compound, space group, case, method, conduction-band effective mass [mₑ]
NaH2I, P21/m, -, rev-vdW-DF2, 0.49
Al3As2Sb, P63mc, -, LDA, 0.10
Hf3TiS5Se3, Cm, "two-dimensional (2D) nanosheet, thickness 1 layer", rVV10, 0.55
LuCuO2, R-3m, -, MS1, 0.66